Computed values

Compound  Symmetry  Case  Functional  Remark  Result
RaGa2Br6  R3  sheet, 4 layers  r2SCAN+D3(BJ)+SOC  -  cleaving energy 0.15 J/m^2
monoclinic Ni2Sc2Si  C2/c, #15  (010) face, 5.0 Å film  vdW-DF3-opt2  -  E_vac − EF 3.85 eV
M-type gadolinium orthotantalate  C2/c, #15  Hf substituting for Gd, 1 in 4  DFT (PBEsol)  -  net magnetic moment of the simulation cell (spin only) 20.04 μB; highest spin moment of any atom 6.800 μB
cubic SnTa3  Pm-3n, #223  Be substituting for Sn, 1 in 8  r2SCAN+SOC  -  ΔE_sub 1.36 eV
tetragonal AlTi2Zn  P4/mmm, #123  (110) face, 3.9 Å film  MS1  doubtful: it includes the strain energy of another functional's geometry  specific surface energy 1.82 J/m^2
rhombohedral AlCa2Rh  R3m, #160  (11-20) face, 8.4 Å film  r2SCAN meta-GGA  -  calculated bandgap 0.00 eV
monoclinic Ag5Cu3  Cm, #8  neutral Ag-site vacancy (site 2 of 4), 32-atom cell, Cu-rich  TM  doubtful: it includes the strain energy of another functional's geometry  formation energy E_f 1.54 eV
trigonal CoO6Pt2  P-31m, #162  (10-11) face, 12.0 Å film  PET-OMat-S (machine-learned potential)  -  specific surface energy 0.95 J/m^2